DFT results

Compound; Space group; Theory; Bulk modulus [GPa]
CaLuHfN3; P3112; r2SCAN; 178
AgZn₆Al₁₇O₃₂; P4̄2m; r2SCAN; 210